[DFT-r2SCAN] TaWCoRu5 [Immm]: average distance d_avg from W to the 12 nearest atoms = 2.697 Å